HSE06 predicts that Na2LiAlH6 (Fm-3m) has a theoretical least direct gap of 3.91 eV, a density of 1.47 g/cm³ and an energy above competing phases of -7 meV/atom. Experimentally, it has a density of 1.405 g/cm³. r2SCAN gives the (001) surface of Ho2Co2Ga (Immm) a work function of 2.25 eV. r²SCAN+rVV10 gives the (001) surface of AgAlSiSe4 (I-4) (same orientation, cut at a different position) (remark: may be polar) a surface energy of 0.69 J/m². r2SCAN gives Rb2PtC2 (P-3m1) (remark: no self-trapped carrier was found) a hole self-trapping energy of 0.00 eV. r2SCAN predicts that YCu2 (Imma) has a formation energy of -0.25 eV per atom. r2SCAN predicts that RbY(SeO4)2 (I-4) has a binding energy of a hydrogen-like donor of 60.9 meV, an orbital radius of a hydrogen-like donor of 8.3 Å and a static permittivity that screens a point charge of 15.4. r²SCAN+rVV10 predicts that La9InTe14 (P1) has a density of 5.96 g/cm³, an energy above competing phases of 85 meV/atom and a cohesive energy of 4.86 eV/atom. r²SCAN+rVV10 predicts that the (010) surface of wolframite-type MgWO4 (P2/c) has a semilocal electron affinity of 3.50 eV and a semilocal ionisation energy of 7.29 eV. r2SCAN gives a neutral O vacancy in KYMnWO6 (P21) a change of the net moment by a vacancy of 0.00 μB. r2SCAN gives the (110) surface of ThTi7O16 (P1) a surface energy of 0.98 J/m². evGW0 from r²SCAN gives Sr6SnO8 (Fm-3m) a least direct gap by evGW0 of 4.95 eV. r2SCAN gives SrCu3Ru4O12 (Im-3) a volume of 10.3 Å³ per atom.